Computed values

When Ni3Au2Zn3 (P-4m2) (-1.5% [001] uniaxial strain) is calculated with revTPSS, the volume is 13 Å3/atom.